DFT results

As-for-Si substitution at the (114)[1-10] symmetric tilt grain boundary in MoSi₂ with the C11b structure, area per solute atom of 0.81 nm² by RPBE (remark: not checked against measurements) -> min E_seg vs. substitutional solute in bulk MoSi₂ (E_seg < 0: segregation favored) -0.52 eV